First-principles data

With r2SCAN meta-GGA, we obtain for a neutral silicon vacancy in α-Ta5Si3 a M_tot(with vacancy) − M_tot(pristine) of 0.00 μB.
With r2SCAN meta-GGA, we obtain for a neutral nitrogen vacancy in Mg2Cr3N5 in R-3m a M_tot(with vacancy) − M_tot(pristine) of 2.27 μB.